crystal, system, method, remark, result
a-InGaZnO (In:Ga:Zn = 1:3:6), "Zn atom (bonded to 5 O; 2.70 Å from the defect) at an O vacancy with one H 2.9 Å away (charge -1; as H on metal; the missing O was bonded to 1 Ga and 2 Zn; the metals nearest to the vacant site are Ga at 1.5 Å, Zn at 1.7 Å, Zn at 1.8 Å, Zn at 2.7 Å and Ga at 3.3 Å)", r2SCAN meta-GGA, "such values missed their lab check; a learned potential made the glass; metals trap two of the electrons, and in HSE06 such forms are almost never as stable as charge +1", ⁶⁷Zn NMR quadrupolar coupling parameter C_Q 19.5 MHz; electric field gradient asymmetry parameter 0.87
hydroxylated (0001) surface of α-Al2O3 at a bridging OH coverage of 15.3 nm⁻², "band of the antisymmetric C-H stretch of CH3 bonded to Si (the higher in wavenumber of 2 such; 2 modes per cell) at the reacting site after the step O-H* + O-SiMe2(NMe2)* → (O)2SiMe2* + HNMe2 (earlier: SiMe2(NMe2)2 binds at O-H and loses NMe2 as HNMe2), cell area 1.4 nm²", rev-vdW-DF2, such values missed their lab check in r2SCAN+rVV10; the product may have lower forms, ω_harm (intensity-weighted mean) 3050 cm^-1